Relaxed structures from a DFT study of one impact of a neutral 15 eV Ar atom on a rearranged form of amorphous SiO2 with F; incident along the normal, aimed at a point 0.1 Å from the highest atom, on a line that passes 0.10 Å from F 0.8 Å above the top and 1.02 Å from Si 0.4 Å below the top

They can include metastable forms, forms that only their symmetry keeps from distorting, and reference structures, such as a clean host or a free molecule. Many lattices were held, and may come from another functional. Learned potentials proposed many of the starting structures, and made any amorphous part.

A slab after an impact (1 Ar, 12 F, 12 H, 108 O and 58 Si atoms), relaxed in r2SCAN with the first 38 atoms held:
191
Lattice="11.8639 12.0409 0 -12.2324 12.0409 0 0 0 24.7" pbc="T T F"
H -5.553 8.504 2
H 6.495 8.504 2
H 1.397 2.37 2.221
H -0.609 11.547 2.235
H 1.212 14.411 2.221
H -6.341 16.294 2.189
H 5.707 16.294 2.189
H -0.793 23.588 2.235
O 0.269 11.59 2.618
O 0.085 23.631 2.618
O 0.771 2.226 2.933
O 0.587 14.267 2.933
O -4.071 15.686 3.092
O 7.977 15.686 3.092
H -1.415 4.226 3.212
H -1.599 16.267 3.212
Si -5.477 8.685 3.449
Si 6.571 8.685 3.449
Si -5.627 15.999 3.436
Si 6.421 15.999 3.436
O -4.856 10.182 3.744
O 7.192 10.182 3.744
Si -11.461 12.805 3.654
Si 0.587 12.805 3.654
H 2.94 4.14 3.884
H 2.756 16.181 3.884
Si -2.604 3.98 4.027
Si -2.789 16.021 4.027
O -4.499 7.546 4.092
O -6.972 8.57 4.086
O 5.076 8.57 4.086
O -6.291 14.709 4.147
O 5.757 14.709 4.147
O -4.683 19.587 4.092
O -9.996 12.446 4.21
O 2.052 12.446 4.21
O -5.744 17.223 4.481
O 6.304 17.223 4.481
O -3.193 12.167 4.543
O 8.852 12.206 4.487
O -0.397 0.827 4.765
O -2.954 5.394 4.796
O -0.589 12.863 4.764
O -3.135 17.43 4.778
O -2.334 2.672 4.928
O -2.538 14.702 4.94
Si -4.371 6.177 4.96
Si -4.133 10.92 5.01
Si 7.971 10.916 4.976
Si -4.552 18.228 4.987
O -8.258 10.729 5.118
O 3.929 10.7 5.148
Si -2.099 13.177 5.224
Si 9.951 13.176 5.204
Si 2.782 4.322 5.292
Si 2.565 16.295 5.3
O 2.712 8.424 5.449
Si 4.208 9.098 5.378
Si -7.821 9.199 5.351
Si 3.095 12.056 5.417
O 2.43 5.864 5.503
Si -9.004 12.133 5.46
O 2.228 17.849 5.54
Si 5.007 14.637 5.604
Si -7.028 14.663 5.619
O -7.854 13.264 5.678
O 4.178 13.25 5.658
O 2.675 20.409 5.678
O 9.058 9.999 5.774
O -3.154 9.901 5.852
O -8.041 15.879 5.912
O 3.995 15.86 5.906
O 1.623 3.41 5.985
O 1.419 15.386 6.021
O -5.287 11.426 6.058
O 6.833 11.355 6.064
Si 2.363 7.18 6.439
O -4.589 6.443 6.525
O -4.684 18.489 6.551
Si 2.488 19.052 6.561
O 5.045 8.669 6.702
O -6.862 9.029 6.679
O 2.224 11.885 6.789
O -9.899 12.037 6.82
O 9.948 13.058 6.835
O -5.945 14.874 6.816
O 6.078 14.871 6.793
O -2.092 13.032 6.855
O 0.823 7.157 7.08
O -0.649 3.303 7.265
Si -2.949 9.703 7.447
Si 9.304 9.766 7.372
O -0.787 15.264 7.369
O 3.889 18.8 7.38
O -3.273 3.226 7.519
Si 0.956 3.382 7.458
Si 0.818 15.296 7.527
O 1.248 19.13 7.6
Si -1.89 2.39 7.727
O 3.334 7.174 7.687
Si 6.945 11.493 7.681
Si -5.224 11.554 7.682
O -3.412 15.223 7.653
O -3.032 20.232 7.655
Si -2.043 14.37 7.804
Si -7.101 8.013 7.936
O -3.126 8.158 7.853
O -1.457 10.163 7.938
Si 7.17 14.595 7.922
Si -4.301 19.231 7.941
O -1.482 22.344 7.878
F 5.332 6.034 8.046
Si -4.282 7.025 7.977
O 7.386 13.003 8.048
Si -4.879 14.61 7.977
Si 4.978 7.629 8.054
O -4.665 13.005 8.065
O -4.102 10.518 8.243
O 8.151 10.563 8.203
O 1.545 2.112 8.27
O 1.233 4.769 8.274
Si 1.909 12.422 8.272
Si -10.215 12.598 8.312
O 1.359 13.944 8.254
Si 0.571 6.241 8.393
O 5.533 11.21 8.421
O -6.642 11.329 8.424
O 1.189 16.611 8.401
O 6.638 7.958 8.455
O -5.678 7.582 8.57
O -1.028 6.103 8.673
Si 0.694 18.124 8.754
O -0.918 18.227 8.839
O 0.713 11.461 8.903
O -3.664 5.928 9.001
O -11.395 11.714 8.984
O -3.605 18.202 9.017
O -7.984 8.714 9.091
Si -0.675 10.739 9.218
O 3.236 12.336 9.193
O -8.874 12.506 9.226
O -1.716 2.051 9.291
O -1.799 13.927 9.343
Si -0.852 22.868 9.279
O 6.775 15.055 9.43
O 4.452 8.302 9.495
O -5.276 15.012 9.505
Si -2.236 6.042 9.73
O 1.183 7.012 9.715
Si 4.691 11.79 9.686
Si -7.471 11.879 9.729
Si -2.215 18.298 9.821
O 10.267 11.637 10.145
O -0.296 9.32 10.167
O -1.672 11.508 10.221
O 1.366 18.532 10.165
O -0.453 21.608 10.222
O 5.53 12.947 10.432
Ar 3.836 4.192 10.465
O -6.53 12.918 10.532
Si 9.75 13.116 10.511
O -2.229 7.406 10.65
Si -2.281 12.997 10.559
F -2.075 4.85 10.744
Si 1.069 8.238 10.706
Si -7.954 9.083 10.664
Si -5.264 13.904 10.704
Si 6.756 13.972 10.653
Si 4.031 9.072 10.788
O 4.435 10.628 10.775
O -7.784 10.681 10.776
O -3.875 13.034 10.767
O 8.161 13.174 10.818
F -2.132 17.038 10.781
O -2.142 19.63 10.753
O 2.368 9.068 10.99
Si -1.295 8.475 11.339
F -6.738 8.358 11.373
O 2.55 20.63 11.359
Si -1.066 20.658 11.386
Si 1.582 19.347 11.537
F -1.318 1.579 11.777
F -1.613 13.472 11.902
O 0.076 7.885 11.975
F 6.501 14.779 11.978
F 4.597 8.437 12.116
F -5.393 14.648 12.084
O 0.16 19.867 12.097
F -2.134 9.47 12.19
F -1.777 21.506 12.508
F 2.263 18.369 12.569

A slab (12 F, 12 H, 108 O and 58 Si atoms), relaxed in PBEsol with the first 38 atoms held:
190
Lattice="11.8639 12.0409 0 -12.2324 12.0409 0 0 0 24.7" pbc="T T F"
H -5.553 8.504 2
H 6.495 8.504 2
H 1.397 2.37 2.221
H -0.609 11.547 2.235
H 1.212 14.411 2.221
H -6.341 16.294 2.189
H 5.707 16.294 2.189
H -0.793 23.588 2.235
O 0.269 11.59 2.618
O 0.085 23.631 2.618
O 0.771 2.226 2.933
O 0.587 14.267 2.933
O -4.071 15.686 3.092
O 7.977 15.686 3.092
H -1.415 4.226 3.212
H -1.599 16.267 3.212
Si -5.477 8.685 3.449
Si 6.571 8.685 3.449
Si -5.627 15.999 3.436
Si 6.421 15.999 3.436
O -4.856 10.182 3.744
O 7.192 10.182 3.744
Si -11.461 12.805 3.654
Si 0.587 12.805 3.654
H 2.94 4.14 3.884
H 2.756 16.181 3.884
Si -2.604 3.98 4.027
Si -2.789 16.021 4.027
O -4.499 7.546 4.092
O -6.972 8.57 4.086
O 5.076 8.57 4.086
O -6.291 14.709 4.147
O 5.757 14.709 4.147
O -4.683 19.587 4.092
O -9.996 12.446 4.21
O 2.052 12.446 4.21
O -5.744 17.223 4.481
O 6.304 17.223 4.481
O -3.181 12.195 4.535
O 8.867 12.195 4.535
O -0.389 0.834 4.792
O -2.93 5.404 4.789
O -0.573 12.875 4.792
O -3.114 17.445 4.789
O -2.337 2.69 4.969
Si -4.359 6.178 4.977
Si -4.126 10.938 5.008
Si 7.922 10.938 5.008
O -2.521 14.731 4.969
Si -4.544 18.218 4.977
O -8.182 10.705 5.114
O 3.866 10.705 5.114
Si 2.774 4.253 5.329
Si -2.088 13.192 5.255
Si 9.96 13.192 5.255
Si 2.59 16.294 5.329
Si -7.728 9.181 5.415
Si 4.32 9.181 5.415
Si -8.999 12.072 5.453
Si 3.049 12.072 5.453
Si -7.03 14.608 5.615
Si 5.018 14.608 5.615
O 2.469 5.806 5.659
O -7.876 13.229 5.66
O 4.172 13.229 5.66
O 2.285 17.847 5.659
O 2.964 8.351 5.794
O -3.13 9.914 5.815
O 8.918 9.914 5.815
O 2.78 20.392 5.794
O -8.021 15.85 5.944
O 4.027 15.85 5.944
O 1.586 3.345 6.001
O 1.401 15.387 6.001
O -5.278 11.475 6.058
O 6.77 11.475 6.058
O -4.539 6.408 6.566
O -4.723 18.449 6.566
Si 2.817 6.994 6.691
O -6.691 9.007 6.7
O 5.357 9.007 6.7
Si 2.633 19.035 6.691
O -9.862 11.894 6.828
O 2.186 11.894 6.828
O -5.953 14.715 6.82
O 6.095 14.715 6.82
O -2.076 13.082 6.894
O 9.972 13.082 6.894
O -0.656 3.37 7.393
O 4.26 6.715 7.438
Si -2.898 9.722 7.422
Si 9.15 9.722 7.422
O -0.84 15.411 7.393
O 4.076 18.756 7.438
Si 0.966 3.304 7.516
Si 0.782 15.345 7.516
O -3.288 3.236 7.593
O -3.472 15.277 7.593
Si -5.204 11.527 7.699
Si 6.844 11.527 7.699
Si -1.892 2.41 7.818
O 1.601 7.152 7.772
O -2.911 8.141 7.762
Si -2.076 14.451 7.818
O 1.417 19.193 7.772
O -3.095 20.182 7.763
O -1.465 10.323 7.882
O -1.649 22.364 7.882
Si -4.054 7.007 7.991
Si -6.885 7.976 7.979
Si 5.163 7.976 7.98
Si -4.872 14.544 7.991
Si 7.177 14.544 7.991
Si -4.238 19.048 7.991
O -4.161 10.391 8.224
O 7.888 10.391 8.224
O -4.564 12.948 8.156
O 7.484 12.948 8.156
O 1.458 1.948 8.25
Si -10.241 12.457 8.311
Si 1.807 12.457 8.311
O 1.273 13.989 8.25
O 1.443 4.583 8.404
O -6.656 11.375 8.415
O 5.392 11.375 8.415
O 1.258 16.624 8.404
O -5.452 7.562 8.629
O 6.596 7.562 8.629
Si 1.012 6.086 8.867
Si 0.828 18.127 8.867
O -3.311 5.972 9.008
O -0.608 6.247 8.952
O -11.42 11.543 8.959
O 0.628 11.543 8.959
O -3.495 18.013 9.008
O -0.792 18.288 8.952
O -7.769 8.672 9.147
O 4.279 8.672 9.147
Si -0.754 10.763 9.286
O -8.924 12.439 9.266
O 3.124 12.439 9.266
Si -0.938 22.804 9.286
O -1.735 2.05 9.392
O -1.919 14.091 9.392
O -5.325 15.04 9.479
O 6.723 15.04 9.479
Si -7.477 11.882 9.75
Si 4.571 11.881 9.75
Si -1.943 6.153 9.884
Si -2.128 18.194 9.884
O -0.381 9.443 10.165
O -1.822 11.608 10.182
O 10.226 11.607 10.182
O -0.565 21.483 10.164
O 1.692 6.358 10.318
O 1.508 18.399 10.318
O -6.646 13.019 10.551
O 5.402 13.019 10.551
Si -2.361 13.084 10.587
Si 9.687 13.084 10.587
Si -7.868 9.066 10.715
Si 4.18 9.066 10.715
Si -5.352 13.981 10.736
Si 6.696 13.98 10.736
F -1.823 4.855 10.795
O -2.041 7.469 10.848
O -7.686 10.671 10.818
O 4.362 10.671 10.818
F -2.008 16.896 10.795
O -2.225 19.51 10.848
O -3.962 13.13 10.871
O 8.086 13.129 10.871
O 2.733 8.634 11.304
O 2.549 20.676 11.303
Si -0.94 8.545 11.399
Si -1.125 20.586 11.399
F -6.728 8.337 11.549
F 5.321 8.337 11.549
Si 1.806 7.336 11.61
Si 1.622 19.378 11.611
F -1.441 1.469 11.925
F -1.626 13.51 11.925
O 0.33 7.81 12.097
F -5.545 14.792 12.081
F 6.503 14.792 12.081
O 0.146 19.851 12.098
F -1.624 9.446 12.508
F -1.808 21.487 12.508
F 2.474 6.529 12.795
F 2.29 18.571 12.795

A slab after an impact (1 Ar, 12 F, 12 H, 108 O and 58 Si atoms), relaxed in PBEsol with the first 38 atoms held:
191
Lattice="11.8639 12.0409 0 -12.2324 12.0409 0 0 0 24.7" pbc="T T F"
H -5.553 8.504 2
H 6.495 8.504 2
H 1.397 2.37 2.221
H -0.609 11.547 2.235
H 1.212 14.411 2.221
H -6.341 16.294 2.189
H 5.707 16.294 2.189
H -0.793 23.588 2.235
O 0.269 11.59 2.618
O 0.085 23.631 2.618
O 0.771 2.226 2.933
O 0.587 14.267 2.933
O -4.071 15.686 3.092
O 7.977 15.686 3.092
H -1.415 4.226 3.212
H -1.599 16.267 3.212
Si -5.477 8.685 3.449
Si 6.571 8.685 3.449
Si -5.627 15.999 3.436
Si 6.421 15.999 3.436
O -4.856 10.182 3.744
O 7.192 10.182 3.744
Si -11.461 12.805 3.654
Si 0.587 12.805 3.654
H 2.94 4.14 3.884
H 2.756 16.181 3.884
Si -2.604 3.98 4.027
Si -2.789 16.021 4.027
O -4.499 7.546 4.092
O -6.972 8.57 4.086
O 5.076 8.57 4.086
O -6.291 14.709 4.147
O 5.757 14.709 4.147
O -4.683 19.587 4.092
O -9.996 12.446 4.21
O 2.052 12.446 4.21
O -5.744 17.223 4.481
O 6.304 17.223 4.481
O -3.169 12.17 4.521
O 8.957 12.038 4.656
O -0.36 0.845 4.82
O -2.939 5.389 4.828
O -0.565 12.862 4.807
O -3.132 17.412 4.835
O -2.354 2.636 4.921
Si -4.368 6.176 4.974
Si -4.14 10.946 5.016
O -2.509 14.715 4.958
Si -4.551 18.237 4.996
O -8.19 10.76 5.134
O 3.912 10.753 5.086
Si 7.924 10.826 5.092
Si -2.091 13.181 5.247
Si 2.771 4.3 5.311
Si 9.978 13.154 5.286
Si 2.551 16.307 5.311
Si -7.795 9.21 5.371
Si 4.27 9.197 5.373
Si 3.073 12.096 5.44
O 2.382 5.862 5.472
Si -9.008 12.136 5.469
O 2.188 17.868 5.532
O 2.832 8.438 5.608
Si -7.034 14.682 5.623
Si 4.998 14.66 5.609
O -7.893 13.3 5.677
O 4.156 13.28 5.667
O 2.679 20.435 5.669
O -3.161 9.917 5.863
O 4.004 15.907 5.928
O -8.011 15.952 5.918
O 8.753 9.739 5.994
O 1.396 15.375 6.011
O 1.626 3.415 6.086
O -5.286 11.504 6.058
O 6.754 11.474 6.067
O -4.609 6.426 6.55
Si 2.578 7.093 6.487
O -4.719 18.732 6.483
Si 2.47 19.078 6.559
O -6.832 9.018 6.706
O 5.153 8.987 6.751
O 2.234 11.899 6.839
O -9.922 12.017 6.818
O -5.992 14.806 6.843
O 6.065 14.799 6.815
O -2.122 13.041 6.889
O 10.003 13.111 6.932
O -0.665 3.421 7.385
O 1.175 7.226 7.352
O -0.861 15.344 7.397
O 3.87 18.785 7.387
O -3.305 3.272 7.519
O 3.854 6.808 7.469
Si -2.995 9.743 7.473
Si 0.754 15.345 7.517
Si 0.951 3.385 7.569
Si 8.905 9.496 7.633
O -3.457 15.308 7.629
O 1.208 19.213 7.579
Si 6.795 11.564 7.703
Si -5.247 11.662 7.697
Si -1.908 2.462 7.802
Si -2.118 14.412 7.818
O -3.132 8.182 7.872
Si -4.271 7.027 8
Si 4.918 7.944 8.015
Si -7.101 7.989 7.96
O -1.479 10.155 7.965
Si 7.163 14.591 7.96
O 7.447 12.996 8.148
O -4.678 13.099 8.147
Si -4.932 14.758 8.05
F -5.422 17.125 8.06
Si -4.598 18.647 8.13
O -3.485 20.027 8.109
O -1.871 22.174 8.084
O 7.72 10.408 8.344
O -4.153 10.568 8.263
O 5.292 11.511 8.348
Si -10.338 12.511 8.314
Si 1.836 12.472 8.304
O 1.251 13.98 8.263
O 1.446 2.051 8.352
O 1.305 4.757 8.431
O -6.708 11.4 8.383
O 1.202 16.657 8.372
Si 0.729 6.268 8.592
O -5.68 7.541 8.618
O 6.266 7.419 8.692
Si 0.698 18.177 8.745
O -0.893 6.306 8.801
O -11.596 11.612 8.825
O -0.913 18.275 8.847
O 0.677 11.457 8.913
O -3.567 5.967 9.027
O -7.99 8.672 9.131
O 4.042 8.716 9.181
Si -0.712 10.747 9.249
O -3.582 17.913 9.242
O -9.029 12.384 9.283
Si -1.058 22.834 9.328
O -1.807 2.189 9.398
O 3.069 12.448 9.359
O -1.93 13.982 9.381
O 6.714 15.128 9.439
O -5.29 15.034 9.626
Si -7.552 11.861 9.723
Si 4.577 11.963 9.741
Si -2.167 6.182 9.802
O 1.371 6.999 9.938
Si -2.166 18.243 9.911
O 1.424 18.586 10.138
O -0.268 9.336 10.235
O -1.726 11.507 10.247
O 10.157 11.735 10.204
O -0.524 21.674 10.352
O -6.694 12.977 10.527
O 5.399 13.102 10.534
Si -2.373 12.998 10.582
Si 9.65 13.216 10.601
O -2.281 7.547 10.749
Si -7.939 9.046 10.711
Si 3.976 9.214 10.702
Si -5.346 13.854 10.749
Si 6.667 14.099 10.717
F -1.949 4.977 10.804
Si 1.102 8.284 10.849
O -7.756 10.651 10.799
O 4.48 10.737 10.819
O -3.974 12.933 10.825
O -2.178 19.612 10.799
O 8.054 13.27 10.931
F -1.843 17.047 10.93
Ar 4.069 4.735 11.211
O 2.377 9.167 11.175
F -6.697 8.333 11.405
Si -1.278 8.565 11.454
Si -1.121 20.639 11.459
O 2.577 20.603 11.462
Si 1.565 19.329 11.568
F 4.753 8.304 11.734
F -1.461 1.684 11.906
F -1.652 13.464 11.917
F 6.388 14.952 12.021
O 0.086 7.929 12.102
O 0.141 19.858 12.136
F -5.498 14.524 12.177
F -2.016 9.599 12.366
F 2.149 18.265 12.59
F -1.893 21.405 12.612

A slab (12 F, 12 H, 108 O and 58 Si atoms), relaxed in RPBE with the first 38 atoms held:
190
Lattice="11.8639 12.0409 0 -12.2324 12.0409 0 0 0 24.7" pbc="T T F"
H -5.553 8.504 2
H 6.495 8.504 2
H 1.397 2.37 2.221
H -0.609 11.547 2.235
H 1.212 14.411 2.221
H -6.341 16.294 2.189
H 5.707 16.294 2.189
H -0.793 23.588 2.235
O 0.269 11.59 2.618
O 0.085 23.631 2.618
O 0.771 2.226 2.933
O 0.587 14.267 2.933
O -4.071 15.686 3.092
O 7.977 15.686 3.092
H -1.415 4.226 3.212
H -1.599 16.267 3.212
Si -5.477 8.685 3.449
Si 6.571 8.685 3.449
Si -5.627 15.999 3.436
Si 6.421 15.999 3.436
O -4.856 10.182 3.744
O 7.192 10.182 3.744
Si -11.461 12.805 3.654
Si 0.587 12.805 3.654
H 2.94 4.14 3.884
H 2.756 16.181 3.884
Si -2.604 3.98 4.027
Si -2.789 16.021 4.027
O -4.499 7.546 4.092
O -6.972 8.57 4.086
O 5.076 8.57 4.086
O -6.291 14.709 4.147
O 5.757 14.709 4.147
O -4.683 19.587 4.092
O -9.996 12.446 4.21
O 2.052 12.446 4.21
O -5.744 17.223 4.481
O 6.304 17.223 4.481
O -3.179 12.18 4.547
O 8.869 12.18 4.547
O -0.373 0.824 4.827
O -2.904 5.419 4.8
O -0.557 12.865 4.827
O -3.088 17.46 4.8
O -2.338 2.689 4.982
Si -4.353 6.176 4.999
Si -4.12 10.915 5.04
Si 7.929 10.915 5.04
O -2.522 14.73 4.982
Si -4.537 18.217 4.999
O -8.153 10.733 5.095
O 3.895 10.733 5.095
Si 2.72 4.281 5.307
Si -2.085 13.187 5.28
Si 9.963 13.187 5.28
Si 2.536 16.322 5.307
Si -7.785 9.177 5.404
Si 4.263 9.177 5.404
Si -8.997 12.085 5.471
Si 3.052 12.086 5.472
O 2.345 5.846 5.564
Si -7.048 14.662 5.633
Si 5 14.662 5.633
O 2.16 17.887 5.564
O 2.842 8.398 5.721
O -7.88 13.262 5.7
O 4.168 13.262 5.7
O 2.658 20.439 5.721
O -3.112 9.891 5.871
O 8.936 9.891 5.871
O -8.058 15.912 5.937
O 3.99 15.912 5.937
O 1.556 3.344 6.006
O 1.372 15.385 6.006
O -5.285 11.447 6.1
O 6.763 11.447 6.1
O -4.545 6.345 6.606
Si 2.648 7.035 6.629
O -4.729 18.386 6.606
Si 2.464 19.076 6.628
O -6.829 8.982 6.761
O 5.22 8.982 6.761
O -9.845 11.87 6.869
O 2.203 11.87 6.869
O -2.091 13.08 6.932
O 9.957 13.08 6.932
O -5.987 14.839 6.865
O 6.061 14.839 6.865
O -0.679 3.389 7.421
O -0.863 15.43 7.421
Si 0.951 3.308 7.539
O 4.057 6.717 7.455
Si -2.904 9.683 7.497
Si 9.144 9.683 7.497
Si 0.767 15.349 7.539
O 3.873 18.758 7.455
O -3.31 3.26 7.657
O 1.385 7.176 7.682
O -3.494 15.301 7.657
O 1.201 19.217 7.682
O -2.993 8.096 7.84
Si -5.223 11.525 7.754
Si 6.825 11.525 7.754
O -3.178 20.137 7.84
Si -1.91 2.417 7.865
Si -2.094 14.458 7.865
Si -7.032 7.93 8.037
Si 5.017 7.93 8.037
O -1.442 10.211 8.005
O -1.626 22.252 8.005
Si -4.135 6.948 8.068
Si -4.92 14.594 8.052
Si 7.128 14.594 8.052
Si -4.319 18.989 8.068
O -4.644 12.984 8.195
O 7.404 12.984 8.195
O 1.439 1.94 8.279
O -4.149 10.412 8.298
O 7.9 10.412 8.298
O 1.255 13.981 8.279
O 1.428 4.601 8.427
Si -10.238 12.442 8.363
Si 1.81 12.442 8.363
O 1.244 16.642 8.427
O -6.67 11.341 8.503
O 5.379 11.341 8.503
O -5.586 7.459 8.657
O 6.462 7.459 8.657
Si 0.944 6.11 8.87
Si 0.76 18.151 8.87
O -11.397 11.494 9.03
O 0.651 11.495 9.03
O -0.682 6.226 9.061
O -0.866 18.267 9.061
O -3.4 5.943 9.151
O -3.585 17.984 9.151
O -7.875 8.612 9.262
O 4.173 8.612 9.262
O -1.723 2.051 9.444
Si -0.737 10.719 9.406
O -8.928 12.466 9.352
O 3.12 12.465 9.352
O -1.907 14.092 9.444
Si -0.921 22.76 9.406
O -5.36 15.073 9.568
O 6.688 15.074 9.568
Si -7.485 11.872 9.847
Si 4.563 11.872 9.847
Si -2.013 6.137 10.024
Si -2.197 18.178 10.024
O 1.741 6.439 10.261
O -0.356 9.428 10.348
O -1.812 11.603 10.282
O 10.236 11.603 10.282
O 1.557 18.48 10.261
O -0.54 21.469 10.348
O -6.635 13.006 10.66
O 5.413 13.006 10.66
Si -2.328 13.106 10.675
Si 9.72 13.106 10.675
Si -7.892 9.037 10.841
Si 4.156 9.037 10.841
Si -5.352 14.004 10.838
Si 6.696 14.004 10.838
O -7.728 10.659 10.926
O 4.32 10.658 10.927
F -1.863 4.847 10.97
O -2.097 7.471 10.988
O -3.94 13.164 10.985
O 8.108 13.164 10.985
F -2.047 16.888 10.97
O -2.281 19.512 10.988
O 2.747 8.586 11.541
O 2.563 20.627 11.541
F -6.681 8.334 11.623
F 5.367 8.334 11.623
Si -0.942 8.497 11.563
Si -1.126 20.538 11.563
Si 1.814 7.244 11.684
Si 1.63 19.285 11.684
F -1.358 1.541 11.988
F -1.542 13.582 11.988
O 0.315 7.657 12.202
F -5.552 14.833 12.188
F 6.496 14.833 12.188
O 0.131 19.698 12.202
F -1.592 9.398 12.716
F -1.777 21.439 12.717
F 2.465 6.274 12.776
F 2.281 18.315 12.776

A slab after an impact (12 F, 12 H, 108 O and 58 Si atoms), relaxed in RPBE with the first 38 atoms held:
190
Lattice="11.8639 12.0409 0 -12.2324 12.0409 0 0 0 24.7" pbc="T T F"
H -5.553 8.504 2
H 6.495 8.504 2
H 1.397 2.37 2.221
H -0.609 11.547 2.235
H 1.212 14.411 2.221
H -6.341 16.294 2.189
H 5.707 16.294 2.189
H -0.793 23.588 2.235
O 0.269 11.59 2.618
O 0.085 23.631 2.618
O 0.771 2.226 2.933
O 0.587 14.267 2.933
O -4.071 15.686 3.092
O 7.977 15.686 3.092
H -1.415 4.226 3.212
H -1.599 16.267 3.212
Si -5.477 8.685 3.449
Si 6.571 8.685 3.449
Si -5.627 15.999 3.436
Si 6.421 15.999 3.436
O -4.856 10.182 3.744
O 7.192 10.182 3.744
Si -11.461 12.805 3.654
Si 0.587 12.805 3.654
H 2.94 4.14 3.884
H 2.756 16.181 3.884
Si -2.604 3.98 4.027
Si -2.789 16.021 4.027
O -4.499 7.546 4.092
O -6.972 8.57 4.086
O 5.076 8.57 4.086
O -6.291 14.709 4.147
O 5.757 14.709 4.147
O -4.683 19.587 4.092
O -9.996 12.446 4.21
O 2.052 12.446 4.21
O -5.744 17.223 4.481
O 6.304 17.223 4.481
O -3.182 12.187 4.477
O 8.882 12.184 4.544
O -0.365 0.834 4.833
O -2.911 5.411 4.821
O -0.559 12.858 4.83
O -3.095 17.451 4.821
O -2.335 2.692 4.984
Si -4.358 6.179 4.988
Si -4.109 10.942 5.045
Si 7.942 10.916 5.036
O -2.497 14.737 4.983
Si -4.543 18.216 5.001
O -8.232 10.692 5.086
O 3.922 10.759 5.052
Si 2.867 4.265 5.329
Si -2.106 13.18 5.259
Si 9.973 13.19 5.28
Si 2.503 16.28 5.315
Si -7.84 9.148 5.385
Si 4.251 9.2 5.376
Si 3.076 12.1 5.45
O 2.504 5.851 5.486
Si -9.014 12.077 5.476
Si 5.005 14.683 5.631
O 2.069 17.825 5.583
O 2.812 8.439 5.673
O -7.914 13.249 5.658
O 4.182 13.278 5.708
Si -6.96 14.583 5.668
O 2.61 20.376 5.683
O -3.029 9.95 5.864
O 8.947 9.905 5.881
O 3.977 15.915 5.939
O 1.372 15.309 6.028
O -7.923 15.896 5.969
O 1.682 3.414 6.109
O 6.788 11.476 6.101
O -5.2 11.474 6.175
Si 2.609 7.06 6.547
O -4.589 6.384 6.584
O -4.754 18.482 6.583
Si 2.403 19.032 6.619
O -6.908 8.978 6.755
O 5.163 9.023 6.762
O -5.853 14.454 6.812
O 6.097 14.88 6.833
O -9.861 11.886 6.885
O 2.26 11.85 6.867
O -2.19 12.989 6.9
O 9.973 13.098 6.938
O -0.586 3.377 7.405
O 1.206 7.106 7.444
O 3.828 18.721 7.423
O 3.916 6.823 7.539
Si -2.856 9.74 7.488
Si 9.162 9.704 7.511
O -0.875 15.224 7.466
O -3.246 3.308 7.641
Si 1.043 3.317 7.614
Si 0.741 15.259 7.556
Si 6.882 11.588 7.748
O 1.158 19.172 7.698
Si -1.851 2.447 7.849
O -3.082 8.165 7.85
Si -5.114 11.678 7.84
O -3.455 15.3 7.822
Si -2.175 14.318 7.919
O -3.24 20.179 7.876
Si -4.227 7.02 8.031
Si -7.122 7.924 8.015
O -1.3 10.043 8.02
Si 7.174 14.663 8.015
O -1.6 22.258 8.022
Si 4.954 7.998 8.051
Si -4.393 19.02 8.072
O 7.439 13.056 8.19
F -5.742 16.385 8.22
O 7.956 10.496 8.312
O -3.938 10.604 8.343
O 1.3 13.914 8.323
Si -5.029 14.879 8.252
O 1.546 1.967 8.38
Si -10.174 12.436 8.405
Si 1.914 12.412 8.366
O -4.667 13.116 8.394
O 1.191 16.582 8.418
O 5.441 11.402 8.512
O 1.413 4.643 8.558
O -5.661 7.509 8.641
O -6.534 11.238 8.581
Si 0.814 6.154 8.728
O 6.394 7.537 8.659
Si 0.686 18.085 8.863
O -0.81 6.167 9.002
O 0.837 11.331 9.041
O -0.944 18.165 9.041
O -3.527 5.979 9.106
O -11.383 11.531 9.063
O -3.676 18.048 9.175
O -7.987 8.529 9.259
O 4.132 8.729 9.286
O -1.645 2.135 9.44
Si -0.572 10.614 9.352
O -8.837 12.376 9.351
O 3.191 12.454 9.389
O -1.874 13.789 9.45
Si -0.916 22.8 9.424
O 6.705 15.186 9.507
Si -7.406 11.76 9.89
Si 4.675 11.955 9.865
Si -2.144 6.091 9.951
O -5.13 14.919 9.971
Si -2.276 18.159 10.014
O 1.531 6.888 10.052
O 10.221 11.675 10.257
O 1.454 18.406 10.275
O -0.13 9.193 10.386
O -1.575 11.342 10.391
O -0.57 21.528 10.404
Si -2.254 12.841 10.711
O 5.48 13.128 10.655
Si 9.766 13.191 10.664
Si -7.901 8.922 10.845
Si 4.104 9.186 10.841
O -6.572 12.823 10.796
Si 6.743 14.161 10.808
O -2.2 7.445 10.937
O -7.752 10.535 10.942
F -2.055 4.845 10.951
Si 1.241 8.145 11.015
O 4.521 10.747 10.981
O 8.16 13.339 10.987
Si -5.189 13.688 11.019
F -2.217 16.88 10.981
O -2.282 19.511 10.957
O -3.832 12.704 11.057
O 2.529 9.017 11.39
F -6.638 8.22 11.556
Si -1.154 8.441 11.636
Si -1.159 20.536 11.57
O 2.604 20.463 11.601
Si 1.573 19.196 11.701
F 5.022 8.293 11.793
F -1.3 1.593 11.982
F -1.459 13.362 12.004
F 6.507 15.046 12.119
O 0.106 19.713 12.214
O 0.216 7.764 12.269
F -5.271 14.257 12.522
F -1.867 9.474 12.591
F -1.878 21.367 12.737
F 2.142 18.17 12.791
